{"compound": "tetragonal (P42/nmc) ZrO₂:Sc with Sc at a cation-site fraction of 6.25% and compensating V_O at an O-site fraction of 1.56%", "system": "on a (111) polar-phase template at 0% epitaxial strain, in its own energetically favored orientation, one Zr₃₀Sc₂O₆₃ quasirandom configuration", "method": "HSE06 on r2SCAN+rVV10 geometries", "remark": "not checked against measurements", "highest occupied state relative to that of the polar Pca2_1 film (anion alignment) [eV]": -0.15, "conduction band minimum relative to that of the polar Pca21 film (aligned at the anions) [eV]": 0.50}
{"compound": "O-deficient, Ca-doped monoclinic ZrO₂ (P21/c), 3.12% of cation sites holding Ca and 1.56% of O sites empty for charge neutrality", "system": "on a (001) polar-phase template at +2% epitaxial strain, in its own energetically favored orientation, one Zr₃₁CaO₆₃ quasirandom configuration", "method": "HSE06 on r2SCAN+rVV10 geometries", "remark": "not checked against measurements", "highest occupied state relative to that of the polar Pca2_1 film (anion alignment) [eV]": 0.04, "conduction band minimum relative to that of the polar Pca21 film (aligned at the anions) [eV]": 0.27}
{"compound": "monoclinic (P21/c) HfO2 with Si on 6.25% of the cation sites", "system": "clamped to the polar phase's (111) plane at -2% biaxial strain, in its own lowest orientation, one quasi-random Hf30Si2O64 cell", "method": "HSE06 on r2SCAN+rVV10 geometries", "remark": "not checked against measurements; the monoclinic phase is strongly distorted", "highest occupied state relative to that of the polar Pca2_1 film (anion alignment) [eV]": -0.05, "conduction band minimum relative to that of the polar Pca21 film (aligned at the anions) [eV]": -0.03}
{"compound": "Sc-doped polar orthorhombic Hf₀.₅Zr₀.₅O₂ (Pca2₁) with Sc on 6.25% of cation sites and charge-compensating vacancies on 1.56% of O sites", "system": "on a (111) polar-phase template at +2% epitaxial strain, in its own energetically favored orientation, one Hf₁₅Zr₁₅Sc₂O₆₃ quasirandom configuration", "method": "HSE06 on r2SCAN+rVV10 geometries", "remark": "not checked against measurements", "highest occupied state relative to that of the polar Pca2_1 film (anion alignment) [eV]": 0.00, "conduction band minimum relative to that of the polar Pca21 film (aligned at the anions) [eV]": 0.00}
{"compound": "polar Pca2₁ orthorhombic HfO₂", "system": "lattice-matched to the polar phase's (101) plane under 0% biaxial strain, in its own preferred orientation by energy", "method": "HSE06 on r2SCAN+rVV10 geometries", "remark": "not checked against measurements", "highest occupied state relative to that of the polar Pca2_1 film (anion alignment) [eV]": 0.00, "conduction band minimum relative to that of the polar Pca21 film (aligned at the anions) [eV]": 0.00}
{"compound": "monoclinic (P21/c) ZrO2 with Ti on 6.25% of the cation sites", "system": "clamped to the polar phase's (111) plane at +2% biaxial strain, in its own lowest orientation, one quasi-random Zr30Ti2O64 cell", "method": "HSE06 on r2SCAN+rVV10 geometries", "remark": "not checked against measurements", "highest occupied state relative to that of the polar Pca2_1 film (anion alignment) [eV]": -0.15, "conduction band minimum relative to that of the polar Pca21 film (aligned at the anions) [eV]": 0.00}
{"compound": "antipolar orthorhombic (Pbca) HfO2 with Mg on 3.12% of the cation sites and compensating vacancies on 1.56% of the O sites", "system": "clamped to the polar phase's (001) plane at +1% biaxial strain, in its own lowest orientation, one quasi-random Hf31MgO63 cell", "method": "HSE06 on r2SCAN+rVV10 geometries", "remark": "not checked against measurements", "highest occupied state relative to that of the polar Pca2_1 film (anion alignment) [eV]": -0.08, "conduction band minimum relative to that of the polar Pca21 film (aligned at the anions) [eV]": 0.08}
{"compound": "polar Pca2₁ orthorhombic ZrO₂", "system": "lattice-matched to the polar phase's (111) plane under -2% biaxial strain, in its own preferred orientation by energy", "method": "HSE06 on r2SCAN+rVV10 geometries", "remark": "not checked against measurements", "highest occupied state relative to that of the polar Pca2_1 film (anion alignment) [eV]": 0.00, "conduction band minimum relative to that of the polar Pca21 film (aligned at the anions) [eV]": 0.01}
{"compound": "O-deficient orthorhombic Pca2_1 HfO₂ with uncompensated vacancies on 1.56% of the O sites", "system": "epitaxially matched to polar-phase (111) at +2% in-plane biaxial strain, oriented to minimize its own energy, Hf₃₂O₆₃ cell", "method": "HSE06 on r2SCAN+rVV10 geometries", "remark": "not checked against measurements", "highest occupied state relative to that of the polar Pca2_1 film (anion alignment) [eV]": 0.00, "conduction band minimum relative to that of the polar Pca21 film (aligned at the anions) [eV]": 0.00}
{"compound": "La-doped polar orthorhombic Hf₀.₅Zr₀.₅O₂ (Pca2₁) with La on 6.25% of cation sites and charge-compensating vacancies on 1.56% of O sites", "system": "on a (001) polar-phase template at -1% epitaxial strain, in its own energetically favored orientation, one Hf₁₅Zr₁₅La₂O₆₃ quasirandom configuration", "method": "HSE06 on r2SCAN+rVV10 geometries", "remark": "not checked against measurements", "highest occupied state relative to that of the polar Pca2_1 film (anion alignment) [eV]": 0.00, "conduction band minimum relative to that of the polar Pca21 film (aligned at the anions) [eV]": 0.00}
{"compound": "Mg-doped polar orthorhombic ZrO₂ (Pca2₁) with Mg on 3.12% of cation sites and charge-compensating vacancies on 1.56% of O sites", "system": "on a (001) polar-phase template at 0% epitaxial strain, in its own energetically favored orientation, one Zr₃₁MgO₆₃ quasirandom configuration", "method": "HSE06 on r2SCAN+rVV10 geometries", "remark": "not checked against measurements", "highest occupied state relative to that of the polar Pca2_1 film (anion alignment) [eV]": 0.00, "conduction band minimum relative to that of the polar Pca21 film (aligned at the anions) [eV]": 0.00}
{"compound": "Y-substituted Pbca Hf₀.₅Zr₀.₅O₂ (antipolar orthorhombic), Y/(all cations) = 6.25%, compensating O vacancy site fraction = 1.56%", "system": "on a (111) polar-phase template at -3% epitaxial strain, in its own energetically favored orientation, one Hf₁₅Zr₁₅Y₂O₆₃ quasirandom configuration", "method": "HSE06 on r2SCAN+rVV10 geometries", "remark": "not checked against measurements", "highest occupied state relative to that of the polar Pca2_1 film (anion alignment) [eV]": -0.09, "conduction band minimum relative to that of the polar Pca21 film (aligned at the anions) [eV]": -0.11}
{"compound": "tetragonal (P42/nmc) HfO₂:Al with Al at a cation-site fraction of 6.25% and compensating V_O at an O-site fraction of 1.56%", "system": "on a (001) polar-phase template at -3% epitaxial strain, in its own energetically favored orientation, one Hf₃₀Al₂O₆₃ quasirandom configuration", "method": "HSE06 on r2SCAN+rVV10 geometries", "remark": "not checked against measurements; the tetragonal cell is distorted, and is tetragonal only on average", "highest occupied state relative to that of the polar Pca2_1 film (anion alignment) [eV]": -0.18, "conduction band minimum relative to that of the polar Pca21 film (aligned at the anions) [eV]": 0.11}